Crystal  Space group  System  Functional  Remark  Result
AlPtFeHf  F-43m, no. 216  indium at the aluminum position, site fraction 1/8  r2SCAN  -  a 6.265 Å; mean distance between the dopant and its 8 nearest neighbours 2.779 Å; relative change in mean atomic volume 1.313 %
(100)-oriented SnZr2 surface  Pnma, no. 62  film 5.9 angstroms in thickness  r2SCAN  -  mean nearest-neighbor separation 2.899 Å; geometric slab thickness excluding atomic radii 4.731 Å; minimum distance between any two atoms 2.847 Å
MnY2SeS3  R-3m, no. 166  -  PET-OMat-S (machine-learned potential)  -  transverse elastic wave velocity in the polycrystal 2.474 km s⁻¹; Θ_D (elastic) 281.9 K
Pd4Au3Al  I4/mmm  neutral Au vacancy (next to 4 Au and 8 Pd), 32-atom cell  r2SCAN  -  average outward breathing displacement of the defect's nearest neighbours -0.035 Å; largest displacement magnitude among host-lattice atoms 0.052 Å
TiNi5Cu2  I4/mmm  (100) surface, 9.0 Å film  r2SCAN  -  DOS within ~0.2 eV of E_F 0.766 states/eV per atom
Sc7Co2S2  Imm2  (010) surface, 6.8 Å film  HSE12s  -  WF 3.8 eV
Au8AgIn2  Immm  (001) surface, 11.8 Å film  HSE06  doubtful  WF 4.5 eV
Ta2Rh3  Fdd2  (010) surface, 13.1 Å film  PET-MAD-S 1.6 (machine-learned potential)  -  surface energy σ 2.9 J/m²